DFT results

Task: estimate the DFT-PBE result for a (11-20) thin film of PtCu (thickness ≈ 10 Å, indexed as {110} in the underlying cubic cell, Co substituted for the outermost Cu) (remark: doubtful).
Answer: near-Fermi-level density of states (DOS, window half-width ≈ 0.2 eV) 1.015 states/eV per atom

Task: estimate the DFT (LDA) result for a (0 1 0) slab of monoclinic PdPTe in Cm (7.3 Å slab).
Answer: near-Fermi-level density of states (DOS, window half-width ≈ 0.2 eV) 0.319 states/eV per atom

Task: estimate the DFT-PBE result for tetragonal ZrCuSi$_2$ in P4/nmm.
Answer: near-Fermi-level density of states (DOS, window half-width ≈ 0.2 eV) 0.405 states/eV per atom

Task: estimate the DFT (LDA) result for a (0001) slab of C40 niobium disilicide (6.6 Å slab).
Answer: near-Fermi-level density of states (DOS, window half-width ≈ 0.2 eV) 0.911 states/eV per atom